Simulation summary

| compound | space group | system | theory | remark | cell spin magnetic moment [μB] | maximum local spin moment [μB] |
|---|---|---|---|---|---|---|
| MgZnSe2 | R-3m | neutral Zn vacancy, 28-atom cell | mBJ | doubtful: the moment doesn't fit the electron count, so bands are partly filled on this k-mesh | 1.575 | 0.112 |
| MgZnO2 | P3m1 | N substituting for O (next to 1 Mg and 3 Zn), 2.78% N | r2SCAN | - | 1 | 0.558 |